DFT results

Ta6LiC6F2 (space group P-4m2) by DFT-r2SCAN => energy released on reaction with solid Cu 0.00 eV per Cu atom, relative mass increase Δm/m0 for the first Cu uptake step 0.0 %
CoLaSi (space group P4/nmm) by DFT-r2SCAN => energy released on reaction with solid Cu 0.08 eV per Cu atom, relative mass increase Δm/m0 for the first Cu uptake step 28.1 %